First-principles data

GGA-PBEsol predicts that the band of the O-H stretch of OH bonded to Si (one mode per cell) at the reacting site after the step O-SiH2I* + H2O → O-SiH2(OH)* + HI (earlier: SiH2I2 binds at O-H and loses I as HI) on α-cristobalite SiO2(101) with a single-silanol density of 4.9 nm⁻² (1.6 nm² per periodic cell) (remark: such values missed their lab check in r2SCAN+rVV10; the product may have lower forms) has a harmonic frequency ω of 3643 cm⁻¹.